DFT results

crystal & case & method & mean length of the B atom's bonds to the host (in an adatom's place) [Å] & average B–host bond length for B in the second atomic layer [angstrom] & mean B-host bond length in the third subsurface layer [angstrom] & mean B-host bond distance (B in the 6th atomic layer) [angstrom] \\
\hline
bare AlN(000$\bar{1}$)-2×2 surface with Al adatoms & neutral B atom on Al's site, surface supercell of 1.00 nm² & r²SCAN+rVV10 & 1.86 & 1.69 & 1.67 & 1.67 \\